Calculated properties

## Hf6CN2 in P-31m
r²SCAN results
net magnetization: 0.0 Bohr magnetons per atom

## Fe3CoN in Pm-3m
r²SCAN results
net magnetization: 2.0 Bohr magnetons per atom

## BaPbZr2O6 in R3
r²SCAN results
net magnetization: 0.0 Bohr magnetons per atom

## Ag7ZnGa7TcTe4S12 in P1
r²SCAN results
net magnetization: 0.0 Bohr magnetons per atom

## KTl6MoP8O16F16 in C2/m
r²SCAN+rVV10 results
remark: the magnetic order is undecided
net magnetization: 0.1 Bohr magnetons per atom

## Zr3Ni4Sn3 in I-4m2
r²SCAN results
net magnetization: 0.0 Bohr magnetons per atom

## ordered Rb0.5Na0.5H3N4O12 in R3
r²SCAN+D3 results
net magnetization: 0.0 Bohr magnetons per atom

## MnTi2O6 in Pbcn
r²SCAN results
remark: the magnetic order is undecided
net magnetization: 0.3 Bohr magnetons per atom